Computed values

According to LDA, tetragonal RhCo$_{4}$Ga$_{5}$ (No. 123) has a magnetic moment per atom of 0.00 μB per atom.
According to HSE, the (100) surface of YMn2GeSi (I4mm) (7.7 Å film) has a magnetic moment per atom of 1.42 μB per atom.
At the HSE12s level, hexagonal Mn$_{4}$AuC$_{2}$As (No. 187) shows a magnetic moment per atom of 1.69 μB per atom.
According to HISS, the (010) surface of La2Mn2CGe2 (C2/m) (6.1 Å film) has a magnetic moment per atom of 1.13 μB per atom.
According to HSE, the (111) surface of RhNi3 (Pm-3m) (8.2 Å film) (remark: doubtful: the run may have ended in a false, metastable or unconverged electronic or spin state) has a magnetic moment per atom of 0.99 μB per atom.
According to GGA-PBEsol, the (100) surface of MoFe4 (I4/m) (9.6 Å film) has a magnetic moment per atom of 1.73 μB per atom.
At the PBEsol+SOC level, the (1 1 0) surface of tetragonal CrIr$_{2}$Zn (No. 123) (5.8 Å thin film) (remark: doubtful) shows a magnetic moment per atom of 0.20 μB per atom.
At the r²SCAN level, the (1 0 0) surface of tetragonal FePtCu$_{2}$ (No. 119) (7.4 Å thin film) shows a magnetic moment per atom of 0.89 μB per atom.
According to GGA-PBEsol, the (1 1 0) surface of tetragonal HfNbMn$_{2}$ (No. 123) (4.3 Å thin film) has a magnetic moment per atom of 0.66 μB per atom.
According to PBEsol+SOC, the (0001) surface of U2N3 (P-3m1) (17.0 Å film) has a magnetic moment per atom of 0.50 μB per atom.
According to optB88-vdW, orthorhombic Co$_{2}$Ru$_{4}$Ge$_{2}$Si (No. 38) has a magnetic moment per atom of 0.48 μB per atom.
According to r²SCAN, orthorhombic Fe$_{2}$CoNi (No. 47) has a magnetic moment per atom of 1.96 μB per atom.
According to HSE, tetragonal RuIr$_{2}$Co (No. 123) (remark: doubtful) has a magnetic moment per atom of 0.55 μB per atom.
According to r²SCAN, cubic TmPtSb (No. 216) has a magnetic moment per atom of 0.59 μB per atom.
According to GGA-PBEsol, the (11-20) surface of rhombohedral RbCrF$_{6}$ (No. 148) (7.5 Å thin film) has a magnetic moment per atom of 0.12 μB per atom.
According to r²SCAN, the (1 0 1) surface of tetragonal Ir$_{5}$Rh$_{4}$Co (No. 123) (10.6 Å thin film) has a magnetic moment per atom of 0.22 μB per atom.
According to optPBE-vdW, the (0001) surface of hexagonal NpI$_{3}$ (No. 176) (9.1 Å thin film) (remark: not the ground state) has a magnetic moment per atom of 1.00 μB per atom.
According to GGA-PBEsol, the (100) surface of U2Ni2Sn (P4/mbm) (10.0 Å film) has a magnetic moment per atom of 0.39 μB per atom.
According to PBEsol+SOC, FeCo4Ni2 (Cm) has a magnetic moment per atom of 1.43 μB per atom.
At the GGA-PBEsol level, the (11-20) surface of trigonal Ce$_{2}$O$_{2}$S (No. 164) (5.9 Å thin film) shows a magnetic moment per atom of 0.32 μB per atom.
According to GGA-PBEsol, B2Ir2Tb (Fddd, no. 70) has a magnetic moment per atom of 1.16 μB per atom.
At the HSE level, the (1 1 0) surface of triclinic CuV$_{2}$O$_{6}$ (No. 2) (12.8 Å thin film) shows a magnetic moment per atom of 0.11 μB per atom.
According to LDA, a (0001) film of Ru2Co5 (about 14 Å thick ({111} on the underlying cubic axes)) has a magnetic moment per atom of 1.02 μB per atom.
At the r2SCAN+rVV10 level, the RbK2OsO4(100) surface (I-4m2) (15.8 Å film) shows a magnetic moment per atom of 0.12 μB per atom.